With HSE, we obtain for MnGe₃Br₈ (R3̄m) a computed monolayer band gap of 3.35 eV.
With HSE, we obtain for LiZnBr₃ (P2₁/m) a computed monolayer band gap of 5.07 eV.
With HSE, we obtain for LiSnI₃ (Cmc2₁) a computed monolayer band gap of 2.84 eV.
With HSE, we obtain for Ca₂MgBr₆ (C2/m) a computed monolayer band gap of 6.06 eV.
With HSE, we obtain for InRhF₆ (C2/m) a computed monolayer band gap of 4.00 eV.
With r2SCAN+rVV10, we obtain for Sn₃TeSe₈ (R3̄m) a computed monolayer band gap of 0.57 eV, a computed minimum direct band gap of the monolayer of 1.22 eV and a computed monolayer bandgap with SOC of 0.57 eV.
Calculations on LaBiOTe₂ (P4/nmm) with HSE yield a computed monolayer band gap of 0.96 eV.
Calculations on Tl₂UO₂S₂ (C2/m) with HSE yield a computed monolayer band gap of 1.99 eV.
Calculations on ZnSbO2Br (P21/m) with HSE yield a computed monolayer band gap of 3.94 eV.
Calculations on LaI₂F (P6₃/mmc) with HSE yield a computed monolayer band gap of 3.78 eV.
Calculations on C₄H₆CaN₆O₈P₂ (P2₁/c) with HSE yield a computed monolayer band gap of 6.62 eV.
With r2SCAN+rVV10, we obtain for KHICl (Pm) a computed monolayer band gap of 5.05 eV and a computed monolayer bandgap with SOC of 4.83 eV.
With HSE, we obtain for BaGeF₄ (P4/nmm) a computed monolayer band gap of 5.69 eV.
Calculations on C₄H₃N₃O₄Zn (Pca2₁) with r2SCAN+rVV10 yield a computed monolayer band gap of 2.75 eV and a computed minimum direct band gap of the monolayer of 2.80 eV.
With HSE, we obtain for FeSb₂F₁₂ (P1̄) a computed monolayer band gap of 3.16 eV.
With HSE, we obtain for MnSe₅ (P2/m) a computed monolayer band gap of 0.80 eV.